the reaction SiH3OC(CH3)(CHC(CH3)(O))* → acac* + SiH3* on Mo(321), acac: acetylacetonate | rev-vdW-DF2 (remark: this method missed its lab check; it probably has a faster way to split) | ETS − E(gas-phase reactant) -4.08 eV